clean (110) surface of InP, etch step PF3(g) → F (on 1 In) + PF2 (on 1 P) (PF3 breaking its P-F bond), 1.47 nm² cell; r2SCAN+rVV10 (remark: not checked against measurements; the saddle may be that of another motion); intrinsic activation energy (relative to the adsorbed reactant): 0.50 eV; transition state energy with respect to the separated reactants: 0.02 eV; activation barrier in the reverse direction: 0.25 eV; overall activation energy, taken as the largest climb from any state to a later one: 0.50 eV
magnesium cluster (n = 5) on a bare ZrN(100) substrate, lowest form found, unreacted with the surface; r2SCAN+rVV10 (remark: this method missed its lab check; a larger cell may hold a lower, longer shape); Eb/n relative to isolated adatoms (positive = attractive): 0.46 eV; energy per metal atom referenced to the bulk phase of the metal: 0.07 eV; cohesive energy per atom of the adsorbed cluster, including its bonding to the surface, vs. free atoms (positive = bound): 1.75 eV; E_3 + E_2 − EN (adsorbed clusters, N the total number of atoms): 0.94 eV
AlN(0001) surface precovered with 3/4 ML NH2 and 1/4 ML NH3 atop Al, with 2.0 HCl per nm² then adsorbed, 1.00 nm² cell; rev-vdW-DF2//r2SCAN+rVV10 (remark: a rebuilt layer, which a real surface needn't reach; the polar slab has an unscreened field); vacuum-level shift ΔE_vac from the unmodified surface, with the slab-interior potential as reference: 0.69 eV
Ta5N6 in P6_3/mcm, No. 193, point defect Si_Ta, the lowest of the inequivalent sites; r2SCAN meta-GGA (remark: not checked against measurements; the ideal crystal is unstable in this method); solution energy of Si relative to bulk Si and bulk Ta: 1.98 eV
cubic yttrium oxide in Ia-3, No. 206, (Zr_Y + O_i) complex, in its lowest form at each charge; DD-r2SCAN (remark: not checked against measurements); Ω_rel for q = -1 with EF at the valence-band maximum: 0.6 Å3; V_rel (q = -1, EF = CBM): -4.1 Å3; lower bound over defect orientations of the formation energy change per unit tensile biaxial strain in the (001) plane, charge -1, Fermi level at VBM: -9 meV/%; upper bound over defect orientations of the formation energy change per unit tensile biaxial strain in the (001) plane, charge -1, Fermi level at VBM: -2 meV/%; lowest slope of formation energy vs. tensile strain among defect orientations, uniaxial stress along [110], charge -1, Fermi level at the valence band maximum: -26 meV/%; max. dE_f/dε over orientations (uniaxial stress ∥ [110], tensile ε > 0, q = -1, EF = E_VBM): 23 meV/%
trigonal tellurium in P3_121, No. 152, point defect Fe_i; HSE06 hybrid DFT; shortest Fe–Te separation, defect charge +2: 2.66 angstrom; shortest Fe–Te separation, defect charge +1: 2.58 angstrom
In-Ga-Zn oxide (amorphous, 2:1:2 metal atomic ratio), O atom (bonded to 1 In, 1 Ga and 2 Zn at 1.94 to 2.15 Å), defect-free, quenched sample 7; LAK on r2SCAN geometries (remark: such values missed their lab check; a learned potential made the glass); ¹⁷O quadrupolar coupling constant C_Q: 3.08 MHz
gaseous Sn(Me-amd)2, name: bis(N,N'-dimethylacetamidinato)tin; PBE0-D3(BJ)//ωB97X-D3(BJ) (remark: not checked against measurements; the ion is at best metastable; a dipole-bound anion wouldn't show in this basis); adiabatic electron affinity including structural rearrangement of the anion: -0.04 eV